Calculated properties

When an adlayer of CH3O on Ir(111) (1.03 nm² cell) is calculated with rev-vdW-DF2, the work function (5.8 per nm²) is 4.48 eV, the mean Bader charge per adsorbate (5.8 per nm²) is -0.39 e, the work function (6.8 per nm²) is 4.26 eV, the mean Bader charge per adsorbate (6.8 per nm²) is -0.40 e, the work function (7.8 per nm²) is 4.09 eV and the mean Bader charge per adsorbate (7.8 per nm²) is -0.42 e.
We ran r²SCAN+rVV10 on free-standing ML h-BN containing the C_B–H adatom complex (remark: the same atoms are lower as another defect; such values missed their lab check) and found that its transition level above valence band (+2/0) is -0.99 eV and its transition level relative to the vacuum level (+2/0) is -7.03 eV.
When thermal ALD of WSi₂ on Si-terminated tetragonal WSi₂(112) using WCl₅ and then SiH₃Cl (doses: 10 Pa for 2 s then 100 Pa for 10 s, with 5 s purges) is calculated with a mean-field microkinetic model on RPBE//rev-vdW-DF2 (worse than guessing on published processes) (remark: this model missed its lab check; some by-products' volatility is assumed; saturation is unsure, as dense layers rebuild the surface; no growth of WSi2; that may be false, as this functional puts deposition too far uphill), the net Si growth per cycle (300 °C) is -0.096 atoms/nm², the net W growth per cycle (300 °C) is -0.047 atoms/nm², the net Si growth per cycle (400 °C) is -0.20 atoms/nm² and the net W growth per cycle (400 °C) is -0.10 atoms/nm².
We ran ωB97X-D3(BJ) on gaseous SF4Cl (name: chlorotetrafluorosulfur) and found that its shortest S-F distance (center to ligand) is 1.547 Å, its longest S-F distance (center to ligand) is 1.618 Å, its S-Cl distance is 2.157 Å, its smallest Cl-S-F angle is 91 degrees, its largest Cl-S-F angle is 171 degrees and its smallest F-S-F angle is 89 degrees.
When the gas-phase dissociative ionization e⁻ + Ti(NEtMe)3 → Ti(NEtMe)2 + NEtMe⁺ (rearranged) + 2 e⁻ is calculated with B2GP-PLYP-D3(BJ)//ωB97X-D3(BJ) (remark: not checked against measurements), the thermochemical threshold energy at 0 K is 8.78 eV.
We ran harmonic transition-state theory on rev-vdW-DF2 on the reaction Ru(dmbd)(CO)3* + O* → Ru(CO)3* + CH3C(CH2)C(CH2)(CH3)O* on Ru(0001) (dmbd: 2,3-dimethylbutadiene) (remark: this method missed its lab check on barriers; a ligand is bound by another atom than usual; only an estimate, as no saddle converged) and found that its log10 of the forward rate constant in s⁻¹ (200 °C, per site at unit coverages) is -9.3, its log10 of the forward rate constant in s⁻¹ (300 °C, per site at unit coverages) is -5.1 and its log10 of the forward rate constant in s⁻¹ (400 °C, per site at unit coverages) is -2.2.
We ran RPBE//rev-vdW-DF2 on the reaction Sc(Me-amd)3(g) + 3 [Al(CH3)2Cl]2(g) → Al3Sc(s) + 3 Al(CH3)Cl2(g) + 3 CH3CHNCH3(g) + 9/2 C2H4(g) + 3 HCN(g) + 6 H2(g) (Me-amd: N,N'-dimethylacetamidinate) (remark: this method missed its lab check, putting depositions too far uphill) and found that its electronic reaction energy is 14.33 eV, its reaction free energy with each gas at 1 bar (200 °C) is 2.69 eV, its reaction free energy with each gas at 1 bar (300 °C) is 0.62 eV and its reaction free energy with each gas at 1 bar (400 °C) is -1.44 eV.
We ran DFT (PBEsol) on diffusive transport of oxygen along the Σ5[001](210) symmetric tilt GB in molybdenum (bcc) (remark: the same calculation in r2SCAN missed its lab check) and found that its energy of the substitutional O above the most stable state of O there is 0.46 eV and its energy of the interstitial O above the most stable state of O there is 0.00 eV.
When a polar tetragonal (P4mm) PbTiO₃(001) slab between the (001) faces of two short-circuited platinum electrodes (17 cation planes thick, ending in TiO2, fcc Pt strained to fit the film, abrupt single-domain model, with Zr in place of all the outermost cations at its top interface, polarized toward the top interface) is calculated with LDA on r²SCAN+rVV10 geometries (remark: not checked against measurements; a band edge is near the Fermi level in r2SCAN+rVV10, so carriers may spill into the film), the shift of the top interface's electron barrier from the stoichiometric interface's is 1.36 eV.
We ran r²SCAN+rVV10 on the reaction O-H* + HfCl4 → O-HfCl3* + HCl (first ligand exchange) on AlN(10-10), with one OH on each top Al and one H on each top N (0.93 nm² cell) (remark: not checked against measurements) and found that its adsorption energy before reaction (negative if bound) is -2.44 eV.
When the coincidence interface of C54 TiSi2(001) with Ta-terminated WC-type TaN(0001) (matched at 7:19 surface cells, rotated by 4.2°, TaN strained by -1.2% and -1.8%, with a the shortest axis and c the longest) is calculated with r2SCAN meta-GGA (remark: an idealized interface), the shortest Si-N distance across the interface is 3.70 Å, the shortest Si-Ta distance across the interface is 2.55 Å, the shortest Ti-N distance across the interface is 3.95 Å and the shortest Ti-Ta distance across the interface is 2.62 Å.
When gaseous Si(SiH3)Cl (name: chloro(silyl)silicon) is calculated with binary-encounter-Bethe (BEB) theory on Hartree-Fock orbitals with an ωB97M-V threshold (remark: not checked against measurements), the electron-impact ionization rate coefficient (Maxwellian electrons, kT = 2 eV) is 5.6e-16 m³/s, the electron-impact ionization rate coefficient (Maxwellian electrons, kT = 3 eV) is 3.7e-15 m³/s, the electron-impact ionization rate coefficient (Maxwellian electrons, kT = 5 eV) is 2e-14 m³/s and the electron-impact ionization rate coefficient (Maxwellian electrons, kT = 10 eV) is 9.3e-14 m³/s.
We ran HSE06+rVV10 on r²SCAN+rVV10 geometries on an isolated Y atom on unsupported graphene with a carbon divacancy (remark: the same calculation in r2SCAN+rVV10 missed its lab check) and found that its binding energy (at its deepest site, against the free atom, positive if bound) is 5.82 eV, its energy relative to the free atom (at the transition state for passing through) is -3.39 eV, its energy relative to an adatom on the pristine sheet (at its deepest site) is -4.13 eV and its energy relative to an adatom on the pristine sheet (at the transition state for passing through) is -1.70 eV.
We ran optB88-vdW//rev-vdW-DF2 on the reaction 3/2 [RhCl(CO)2]2(g) + 11/2 SiH4(g) → Rh3Si4(s) + 3/2 SiCl2(g) + 6 CO(g) + 11 H2(g) (remark: this method missed its lab check, putting depositions too far uphill) and found that its electronic reaction energy is -0.52 eV, its reaction free energy with each gas at 1 bar (200 °C) is -7.98 eV, its reaction free energy with each gas at 1 bar (300 °C) is -9.37 eV and its reaction free energy with each gas at 1 bar (400 °C) is -10.78 eV.
We ran RPBE ΔSCF on r²SCAN+rVV10 geometries on an N atom (bonded to 2 C and Sn, and to Rh of the surface; one of 2 alike) of intact adsorbed Sn(NMe2)4 on clean Rh(111) surface (coverage 1.01 per nm²) (remark: not checked against measurements; partly dissociated, with a bond stretched by over 18%; at best metastable, as a reacted form is lower) and found that its core-level N 1s binding-energy shift (relative to N bonded to 2 C and Sn in gaseous Sn(NMe2)4, after adding the adsorbate-free surface's work function) is -0.73 eV.
We ran scalar-relativistic LDA on a single gas-phase pair of neutral Ni atoms (lowest electronic state found, relative to the separate atoms) (remark: not checked against measurements) and found that its interaction energy (0.25 Å apart) is 8283.9 eV, its interaction energy (0.3 Å apart) is 5354.1 eV, its interaction energy (0.35 Å apart) is 3656.0 eV, its interaction energy (0.4 Å apart) is 2515.4 eV, its interaction energy (0.45 Å apart) is 1715.1 eV and its interaction energy (0.5 Å apart) is 1194.9 eV.
When the gas-phase dissociative ionization e⁻ + PdMe2 → PdMe + CH3⁺ + 2 e⁻ is calculated with CCSD(T)//ωB97X-D3(BJ) (remark: not checked against measurements), the thermochemical threshold energy at 0 K is 12.08 eV.
We ran PBEsol + defect scattering theory on chlorine incorporated on the aluminum sublattice in cubic IrAl in Pm-3m, no. 221 (remark: not checked against measurements; may not be converged with the cell's size; spin-orbit coupling would change it) and found that its residual resistivity in the dilute limit is 18.7 μΩ cm per at.%.
We ran ωB97M-V//ωB97X-D3(BJ) on the gas-phase dissociative ionization e⁻ + HfCl3(OSiH3) → HfCl3⁺ + SiH3O + 2 e⁻ (remark: not checked against measurements) and found that its thermochemical threshold energy at 0 K is 13.86 eV.
We ran ωB97M-V//PBE0-D3(BJ) on the gas-phase reaction RhCp(CO)(PMe3) → RhCp(CO) + PMe3 (remark: not checked against measurements; a ground state's spin is unsure) and found that its bond dissociation enthalpy at 298 K is 241.4 kJ/mol, its Gibbs energy of reaction at 298 K and 1 bar is 189 kJ/mol, its Gibbs energy of reaction at 500 K and 1 bar is 152 kJ/mol and its Gibbs energy of reaction at 700 K and 1 bar is 115 kJ/mol.
We ran B2GP-PLYP-D3(BJ)//ωB97X-D3(BJ) on the gas-phase dissociation AlH(NMe3) → AlH + NMe3 (remark: not checked against measurements) and found that its bond dissociation energy at 0 K is 0.72 eV.
When the initial uptake of RuO4 after the inhibitor 1,3-dimethylimidazol-2-ylidene (100 Pa; a layer with a one-molecule gap in each cell wherever it stays, which leaves SiO2 with none) on bare Ru(0001) versus amorphous SiO2 with 4.1 OH per nm² (precursor at 10 Pa) is calculated with transition-state theory on optB88-vdW//r²SCAN+rVV10 (no better than guessing on published processes) (remark: r2SCAN+rVV10 missed its lab check on sticking probabilities; first steps on ideal surfaces, not a film's selectivity; one patch of a glass that a learned potential made; the limits are for a further step that takes 1 s or no time; the slab has a lower form; this approach missed its lab check on selectivity; uptake on Ru(0001) may be too high; uptake on SiO2 may be too high), the lower limit of log10 of the uptake rate on Ru(0001) over that on SiO2 (150 °C) is 10.1, the lower limit of log10 of the uptake rate on Ru(0001) over that on SiO2 (250 °C) is 9.0, the lower limit of log10 of the uptake rate on Ru(0001) over that on SiO2 (350 °C) is 8.2, the upper limit of log10 of the uptake rate on Ru(0001) over that on SiO2 (150 °C) is 22.2, the upper limit of log10 of the uptake rate on Ru(0001) over that on SiO2 (250 °C) is 21.1 and the upper limit of log10 of the uptake rate on Ru(0001) over that on SiO2 (350 °C) is 20.3.
We ran r²SCAN ΔSCF on r²SCAN+rVV10 geometries on a surface O atom (bonded to H and 2 Zn; accepting an H bond from O; 0.2 Å above the adsorbate-free surface's top heavy atom; one of 2 alike) beside reacted InMe3 (split into C2H6In (on O) and CH3 (on Zn)) on hydroxylated wurtzite ZnO(0001), with 5.6 bridging OH per nm² (coverage 0.92 per nm²) (remark: its lab check passed, but had no case like this; the slab has an unscreened polarization field; other products may be lower) and found that its final-state (screening) part of the O 1s shift (relative to the substrate's own line) is 1.03 eV.
We ran r2SCAN meta-GGA on an In atom (bonded to 6 O; to 5 O without the defect; 3.35 Å from the defect) at interstitial H (charge -1; as H on metal; nearest metals Zn at 1.6 Å, In at 1.8 Å, In at 3.4 Å, In at 3.4 Å and Zn at 3.4 Å) in amorphous InGaZnO4 (cooled at 3 K/ps) (remark: not checked against measurements; a learned potential made the glass; usually not the lowest form at this charge; includes a lasting rearrangement of the glass; without the cell's charged background, about 0.2 eV higher per unit of positive charge; with the core hole its sign may differ) and found that its initial-state In 1s binding-energy shift (relative to its element's mean in the defect-free film) is -0.41 eV and its initial-state In 1s binding-energy shift (relative to the same atom without the defect) is 0.09 eV.